Computed values

Ba6PtAgIn [P312] by r²SCAN → bulk modulus 16 GPa
monoclinic barium indium oxide (Ba2In2O5) [C2/c, no. 15] by r²SCAN shifted to the HSE06 gap → calculated onset above band gap 0.53 eV, onset of direct absorption at 10 per μm 3.83 eV, direct absorption at 589 nm 0.013 per μm, efficiency of an ideal solar cell 0.5 μm thick by direct absorption 8.9 %
Ti4Rh3Ir [P4/mmm] by r²SCAN → mean Bader basin volume (Ti) 9.4 Å³, mean Bader basin volume (Rh) 19.7 Å³, mean Bader basin volume (Ir) 21.1 Å³
Pt2AlSn4 [R-3m] by r²SCAN → interband ε2 (3 eV) 15, interband ε2 (5 eV) 6.8
orthorhombic Au4Ga2Sn [Cmmm, no. 65] by r²SCAN (remark: elastically unstable) → density 12.7 g/cm³
triclinic MnTi3Sb2(PO4)6 [P1, no. 1] by r²SCAN+U → effective density of valence states at 300 K 6.7e+20 per cm³, distance to the next valence band of its spin 0.02 eV, distance to the valence top of the other spin 1.53 eV
monoclinic Li3Ge3P7 [P21/m, no. 11] by r²SCAN → mean Bader charge (Li) 0.88 e, mean Bader charge (Ge) 0.74 e, mean Bader charge (P) -0.70 e
orthorhombic Er2Co2Al [Immm, no. 71] by r²SCAN → field gradient Vzz (Co) 1.52 ×10²¹ V/m², field gradient's asymmetry (Co) 0.24, quadrupole coupling size (Co) 15.5 MHz, highest NQR line (Co) 3.29 MHz, field gradient Vzz (Al) 2.76 ×10²¹ V/m², field gradient's asymmetry (Al) 0.78
monoclinic CsAlCr2O8 [C2/m, no. 12] by r²SCAN → energy above hull 0.0 meV/atom, cohesive energy 5.07 eV/atom, density 3.31 g/cm³
triclinic KCa2(HPO4)(H2PO4)3·2H2O [P1, no. 1] by r²SCAN → nearest neighbours (H–O) 0.97 Å, nearest neighbours (P–O) 1.50 Å, nearest neighbours (Ca–O) 2.30 Å, nearest neighbours (K–O) 2.66 Å
tetragonal Sr3Ni2O6 [I4/mmm, no. 139] by r²SCAN+U → bulk modulus 114 GPa
triclinic CsAg2NbBr8 [P-1, no. 2] by r²SCAN+rVV10 → formation energy -0.95 eV per atom
orthorhombic Fe6AlSi5 [Immm, no. 71] by r²SCAN → states at the Fermi level 0.13 per eV per atom
tetragonal Zr2Cu2Au [P4/mbm, no. 127] by r²SCAN → formation energy -0.33 eV per atom
YCuAu [P-6m2] by r²SCAN → states at the Fermi level 0.52 per eV per atom
TiNbAlC [P63mc] by r²SCAN → reflectance (450 nm) 47 %, reflectance (550 nm) 42 %, reflectance (633 nm) 46 %, reflectance (650 nm) 47 %
tetragonal YTa2Fe3 [P4/mmm, no. 123] by r²SCAN → nearest neighbours (Ta–Fe) 2.56 Å, nearest neighbours (Y–Fe) 3.00 Å
tetragonal K2TeCl4 [I4/mmm, no. 139] by r²SCAN+rVV10 → electrons per atom (filled shells, K 3p) 6.0, band centre from the valence band top (filled shells, K 3p) -13.17 eV, electrons per atom (filled shells, Te 5s) 2.0, band centre from the valence band top (filled shells, Te 5s) -10.19 eV, electrons per atom (filled shells, Te 5p) 3.5, electrons per atom (filled shells, Cl 3p) 5.5
orthorhombic Na2VAs2 [Ibam, no. 72] by r²SCAN → largest spin moment within a sphere 1.33 μB
monoclinic C14H20BN [P21/m, no. 11] by r²SCAN+rVV10 shifted to the HSE06 gap → refractive index at 589 nm (along b) 1.64, refractive index at 589 nm (at 47° from a) 1.79, refractive index at 589 nm (at 33° from c) 1.87
Cs3Cm(PO4)2 [P-3m1] by r²SCAN shifted to the HSE06 gap → refractive index at 589 nm (across c) 1.68, refractive index at 589 nm (along c) 1.66
tetragonal Np2O2Te [I4/mmm, no. 139] by HSE06 → calculated band gap 2.09 eV
rhombohedral tantalum disulphide (TaS2) [R-3m, no. 166] by r²SCAN+rVV10 → field gradient Vzz (Ta) -15.8 ×10²¹ V/m², field gradient's asymmetry (Ta) 0.00, quadrupole coupling size (Ta) 1207 MHz, highest NQR line (Ta) 259 MHz, field gradient Vzz (S) -1.05 ×10²¹ V/m², field gradient's asymmetry (S) 0.00
tetragonal Sr2Pt4CuGe3 [P-4m2, no. 115] by r²SCAN → resistivity times mean free path along worst axis 26.1 ×10⁻¹⁶ Ω m²
MgSn(CO3)2 [R-3] by r²SCAN → formation energy -1.77 eV per atom
monoclinic BaPt2Sb2 [C2/m, no. 12] by r²SCAN+rVV10 → quadrupole coupling size (Sb) 295 MHz, highest NQR line (Sb) 86.1 MHz
Ba2Cd2As2O [P63/mmc] by r²SCAN+rVV10 → field gradient Vzz (Cd) 4.04 ×10²¹ V/m², field gradient's asymmetry (Cd) 0.00, field gradient Vzz (As) -11.5 ×10²¹ V/m², field gradient's asymmetry (As) 0.00, quadrupole coupling size (As) 86.4 MHz, highest NQR line (As) 43.2 MHz
cubic Y3ZnN [Pm-3m, no. 221] by r²SCAN (remark: metallic, and in good metals electrons carry most of the heat) → bulk over shear modulus 1.32, longitudinal sound speed 5.74 km/s, transverse sound speed 3.53 km/s, mean sound speed 3.89 km/s, Debye temperature 416 K, minimum lattice thermal conductivity 0.92 W/(m K)
rhombohedral CaCu4Sb2 [R-3m, no. 166] by r²SCAN → quadrupole coupling size (Sb) 23.9 MHz, highest NQR line (Sb) 7.16 MHz
FrAlS2 [C2/c] by r²SCAN+rVV10 → formation energy -1.53 eV per atom
orthorhombic Y4PdSi3 [Pmm2, no. 25] by r²SCAN → mean Bader basin volume (Y) 16.8 Å³, mean Bader basin volume (Pd) 29.4 Å³, mean Bader basin volume (Si) 27.2 Å³
trigonal La3Cu2Zn2P4 [P-3m1, no. 164] by r²SCAN → mean Bader basin volume (La) 22.2 Å³, mean Bader basin volume (Cu) 15.6 Å³, mean Bader basin volume (Zn) 13.9 Å³, mean Bader basin volume (P) 23.5 Å³